Computed values

crystal & symmetry & method & density of states within about 0.4 eV of the Fermi level [states/eV per atom] \\
\hline
ZrTiMoCu & F$\bar{4}$3m, No. 216 & DFT (LDA) & 0.791 \\